Calculated properties

Sc$_{5}$HfN$_{4}$ (scandium hafnium nitride) (#12) / DFT (r2SCAN) / net magnetic moment μ 0.00 μ_B/atom